NiMoSb2 (P63/mmc) by hybrid DFT (HSE06) (remark: without LO-TO splitting) => ω$_{max}$(Γ) 246 cm^-1